DFT results

CsGa3Th3Te3 (001) (space group C2/m), another cut of the same face
functional: r²SCAN+rVV10
surface formation energy: 0.4 J/m2

Zr4Mn3Fe3Si2 (11-20) (space group P-6m2)
functional: DFT (r2SCAN)
surface formation energy: 2.0 J/m2